Simulation summary

* Zn3CdSSe3 (R3m): PBEsol mean atomic volume 19 Å³ per atom
* NbVC2 (Pmm2): r2SCAN mean atomic volume 10 Å³ per atom